First-principles data

With r²SCAN, we obtain for GB diffusion of Bi in the Σ5 (310)[001] symmetric tilt GB of fcc Cu (remark: this method missed its lab check; may depend on the cell's width) a segregation energy from its most stable site in bulk Cu (negative if bound) of -1.65 eV.